aluminum platinum gallium silicide Al4Pt2GaSi in P-6m2 by HISS => calculated band gap 0.00 eV
zirconium nickel arsenide Zr2NiAs4 in P-4m2 by PBEsol => elastic constant C33 182.7 GPa, elastic constant C44 74.99 GPa, Poisson's ratio (Hill average) 0.286, longitudinal speed of sound in a polycrystal 5.504 km/s, transverse speed of sound in a polycrystal 3.015 km/s, elastic Debye temperature 385.7 K